Calculated properties

compound; symmetry; system; method; remark; result
tetragonal (P42/nmc) ZrO2 with Sr on 3.12% of the cation sites and compensating vacancies on 1.56% of the O sites; -; clamped to the polar phase's (001) plane at -2% biaxial strain, in its own lowest orientation, one quasi-random Zr31SrO63 cell; LDA; the same calculation in r2SCAN+rVV10 missed its lab check; "εr^S (static, mean) 38.8; static relative permittivity perpendicular to the film (constant strain, fourfold axis normal to the film) 22.0; minimum principal value of the static relative permittivity tensor at fixed strain 22.0; intermediate principal component of the static permittivity tensor (clamped) 42.8; maximum principal static dielectric constant, strain-clamped 51.6"
AlN (aluminum nitride); -; pair made of a Zr substitutional on Al and a H interstitial, lowest-energy configuration for each charge state; HSE06; not checked against measurements; "(1−/0) thermodynamic transition level above the valence band edge 5.10 eV; ∂(ε(0/-1) − E_VBM)/∂P 12 meV/GPa; linear pressure coefficient of E_CBM − ε(0/-1) 32 meV/GPa"
H interstitial in amorphous Ga-Zn-O (Ga:Zn = 5:1); -; averaged over sites; HSE06 + transition-state theory with r2SCAN prefactors; "a learned potential made the glass; not checked against measurements"; "log10(rate/s⁻¹) at T = 100 °C, Grotthuss-type proton hop from O to O with the lowest barrier, charge +1 4.7; log10(rate/s⁻¹) at T = 250 °C, Grotthuss-type proton hop from O to O with the lowest barrier, charge +1 7.0; log10(rate/s⁻¹) at T = 400 °C, Grotthuss-type proton hop from O to O with the lowest barrier, charge +1 8.4"
additional copper atom in the amorphous Si4O5N2 matrix; -; electron chemical potential at midgap; PBEsol on r2SCAN geometries; "not checked against measurements; a learned potential made the glass"; most stable charge state 1 e
reaction Ta(CH3)* → Ta* + CH3* on N-terminated ε-TaN(10-11); -; -; optB88-vdW//rev-vdW-DF2; this method puts whole depositions too far uphill; ΔE_rxn (species adsorbed separately) 0.41 eV
4H-silicon carbide; P63mc, no. 186; pair made of the C self-interstitial and an O interstitial, 4H polytype, charge -1, spin 1/2, about Cs symmetry, nucleus: C with 4 Si at 1.84 to 1.91 Å, 2.74 Å from the atom with the most spin, mean of 2 alike; PBEsol on HSE06 geometries; -; "¹³C isotropic hyperfine parameter a_iso 30.7 MHz; dipolar part of the ¹³C hyperfine interaction, (A∥ − A_iso)/2 2.75 MHz; Voronoi spin population of the atom 0.030 electrons"
amorphous ZrO2 capacitor with TiN(001) electrodes and 5.2 excess O atoms per nm²; -; "Zr atom (bonded to 7 O at 2.06 to 2.34 Å and 1 N at 2.64 Å; 2.5 Å into the amorphous ZrO2 from the electrode's outer plane) in a stack"; LAK ΔSCF on r2SCAN geometries; "atoms' shifts narrowly missed their lab check; one small model of the interface; the shift's zero is unsure by a few tenths of an eV"; EB − ⟨EB⟩ for Zr 3d (average taken in amorphous ZrO2, 3–5.5 Å from the metal) -0.12 eV
bare ruthenium(0001); -; "reaction SiMe2(nOct)(NMe2) → C12H28NSi* + H* (by C-H scission; SiMe2(nOct)(NMe2) = (dimethylamino)dimethyl(octyl)silane), lateral cell area: 1.57 nm²"; RPBE//r2SCAN+rVV10; not checked against measurements; annealed-surface reaction energy, separated reactants to adsorbed products 0.76 eV
monoclinic hafnium oxide; -; pair made of a N interstitial and a N interstitial, lowest-energy configuration for each charge state; DD-r2SCAN; not checked against measurements; "(2+/4+) thermodynamic transition level above the valence band edge 1.41 eV; ∂(ε(+4/+2) − E_VBM)/∂P 15 meV/GPa; linear pressure coefficient of E_CBM − ε(+4/+2) -7 meV/GPa"
Cu (copper); Fm-3m, no. 225; interstitial O paired with Al substituting for Cu, supercell size: 108 sites; RPBE on rescaled r2SCAN geometries; "not checked against measurements; only an order of magnitude, with no vibrational entropy"; "log₁₀ K_pair at 100 °C (dilute-limit equilibrium ratio of pair concentration to the product of isolated-solute concentrations, all per host atom) 10.2; log₁₀ K_pair at 400 °C (dilute-limit equilibrium ratio of pair concentration to the product of isolated-solute concentrations, all per host atom) 6.0"
attack of HF2⁻ on Si(CH2SiH3)2(OH)-CH2SiH3 (a cluster representing SiC or SiCO) with Si–C cleavage in water; -; associative pathway, 3 additional explicit waters, etchant concentration 1 mol/L; LC-ωPBE-D3(BJ)/SMD//B3LYP-D4; "this method missed its lab check; the change with temperature is unreliable"; base-10 logarithm of the per-bond Eyring rate in s⁻¹ at 80 °C and an etchant concentration of 1 mol L⁻¹ -14.1
initially bare Mo(110), after adsorbing 3.6 F per nm²; -; reaction F(g) → F(surface), 0.84 nm² cell; RPBE//r2SCAN+rVV10; r2SCAN+rVV10 missed its lab check; integral reaction energy at this coverage, averaged from zero coverage -4.67 eV